1. a-HfO₂ with a surface OH coverage of 6.7 per nm², (cyclopentadienyl)tris(dimethylamido)hafnium adsorbed on a full inhibitor layer of benzotriazole (bound by benzotriazole + OH* → C6H4N3* + H2O; 4.2 per nm²), A = 1.19 nm², P = 10 Pa: transition-state theory on rev-vdW-DF2//r2SCAN+rVV10 (remark: not checked against measurements; one patch of a glass that a learned potential made; with estimated vibrations) log10 of the equilibrium fractional coverage by the intact molecule, ignoring reactions (250 °C) -8.1